According to rev-vdW-DF2, Si2H6* dissociation to 2 SiH3* on the Mo(110) surface covered with 4.5 N(CH3)2 per nm² (periodic surface cell of 1.12 square nanometres) (remark: this method missed its lab check on clean surfaces' barriers; only an estimate, as no saddle converged) has a transition-state energy referenced to the vapour-phase reactant of 0.52 eV. According to RPBE//rev-vdW-DF2, the surface reaction cyclo[CH(CH2CH3)CH2CH2CH2CH2](ads) → cyclo[C(CH2CH3)CH2CH2CH2CH2](ads) + H(ads) on Ru(10-11) has a transition-state energy referenced to the vapour-phase reactant of 1.33 eV. According to RPBE//rev-vdW-DF2, the dissociation of adsorbed Rh(CH2CHCH2)3 into adsorbed Rh(CH2CHCH2)2(CH2CHCH) and H on NH-precovered Rh(111) (3.8 NH per nm²) (periodic surface cell of 1.57 square nanometres) (remark: any barrier to entering the layer is left out) has a transition-state energy referenced to the vapour-phase reactant of 1.67 eV.